Calculated properties

When an O atom (bonded to 3 In and 1 Zn; to 2 In and 2 Zn without the defect; 2.19 Å from the defect) at interstitial H (charge -1; as a hydroxyl; nearest metals Zn at 2.4 Å, Zn at 2.4 Å, Zn at 2.6 Å, Zn at 2.8 Å and In at 2.9 Å) in amorphous In-Zn oxide (In:Zn = 1:5) is calculated with r2SCAN (remark: not checked against measurements; a learned potential made the glass; it may ionize in a larger cell; metals trap two of the electrons, and in HSE06 such forms are almost never as stable as charge +1; without the cell's charged background, about 0.2 eV higher per unit of positive charge; with the core hole its sign may differ), the initial-state contribution to the O 1s binding energy shift from the average over O atoms in the defect-free film is -0.20 eV and the initial-state O 1s core-level binding energy shift relative to the same atom in the defect-free structure is -0.02 eV.
When monoclinic (P21/c) HfO2 with Na on 6.25% of the cation sites and compensating vacancies on 4.69% of the O sites (stress-free, one quasi-random Hf30Na2O61 cell) is calculated with r2SCAN+rVV10 (remark: not checked against measurements), the energy relative to the polar orthorhombic Pca2_1 phase is -33.4 meV per formula unit.